## C on Ga's site with added H near the interface of Si3N4 on the polar faces of GaN, at a depth of 0.5 Å in GaN, measured from interface 1 between its Ga face (0001) and Si$_{3}$N$_{4}$
HSE06 results
remark: one site in one model; this method missed its lab check
isotropic C-13 hyperfine coupling of the atom with the most spin (charge state +1): 333.1 MHz

## near-interface carbon interstitial in Al$_{2}$O$_{3}$/4H-SiC(0001), 3.6 Å into the 4H-SiC from interface 2, the C face, (000-1), of 4H-SiC against Al2O3, bonded to 1 C + 3 Si at charge +2, bonded to 1 C + 3 Si at charge -2
HSE06 results
remark: one site in one model; this method missed its lab check
isotropic C-13 hyperfine coupling of the atom with the most spin (charge state +1): 90.5 MHz